DFT results

tetragonal BaZn2Sb2 (I4/mmm)
functional: DFT-r2SCAN
atomic volume: 27.7 A^3/atom

tetragonal NdMnZnGe2 (I-4m2)
functional: DFT-r2SCAN
crystal density: 7.21 g/cm3
decomposition energy (negative if stable): 3 meV/atom
total density of states (TDOS) at E_F: 0.32 per eV per atom

CsFeF4 (I41/a)
functional: r2SCAN+U
crystal density: 3.59 g/cm3
decomposition energy (negative if stable): 106 meV/atom

KYS2 (R-3m)
functional: DFT-r2SCAN
formation enthalpy: -2.19 eV atom⁻¹